Simulation summary

rocksalt hafnium nitride [Fm-3m, no. 225] | optB88-vdW | elastic constant C44: 114.5 GPa | Poisson's ratio (Hill average): 0.263 | longitudinal speed of sound in a polycrystal: 5.941 km/s | transverse speed of sound in a polycrystal: 3.371 km/s | elastic Debye temperature: 492.4 K [lab value: C44 150 GPa (rock salt), Poisson's ratio 0.25 (cubic), Debye temperature 291 K (NaCl type, 298 K, diffraction, X-ray Debye-Waller factors)]
B1 zinc telluride | DFT-PBE | elastic constant C44: 18.62 GPa | Poisson's ratio (Hill average): 0.320 | longitudinal speed of sound in a polycrystal: 3.565 km/s | transverse speed of sound in a polycrystal: 1.836 km/s | elastic Debye temperature: 211.0 K [lab value: ZnTe (F-43m): Poisson's ratio 0.31, longitudinal speed of sound 3.8 km/s (298 K); ZnTe (cubic, F-43m): Debye temperature 225 K (single crystal)]
cubic PtCd2 [Fm-3m, no. 225] | DFT-PBE | elastic constant C44: 15.47 GPa
CoNi3Ge8 [P4/mmm] | SevenNet-l3i5 (machine-learned potential) | elastic constant C44: 16.31 GPa
trigonal InGa5As5Sb [P3m1, no. 156] | MACE-MPA-0 (machine-learned potential) | elastic constant C44: 22.76 GPa | Poisson's ratio (Hill average): 0.287 | Vickers hardness (empirical estimate): 4.014 GPa | longitudinal speed of sound in a polycrystal: 4.153 km/s | transverse speed of sound in a polycrystal: 2.272 km/s | elastic Debye temperature: 255.3 K
ZnSiN2 [P3m1] | PET-OMAD-S (machine-learned potential) | elastic constant C44: 71.52 GPa
cubic niobium carbide | DFT-PBEsol | elastic constant C44: 172.8 GPa | Poisson's ratio (Hill average): 0.227 | longitudinal speed of sound in a polycrystal: 8.765 km/s | transverse speed of sound in a polycrystal: 5.210 km/s | elastic Debye temperature: 772.3 K [lab value: C44 150 GPa (rock salt, single crystal), Poisson's ratio 0.21 (fcc), Debye temperature 740 K (NaCl type, from elastic constants)]
stannite Cu2HgSiTe4 | MACE-MPA-0+D3(BJ) (machine-learned potential) | elastic constant C44: 25.28 GPa | Poisson's ratio (Hill average): 0.342 | longitudinal speed of sound in a polycrystal: 3.469 km/s | transverse speed of sound in a polycrystal: 1.701 km/s | elastic Debye temperature: 187.9 K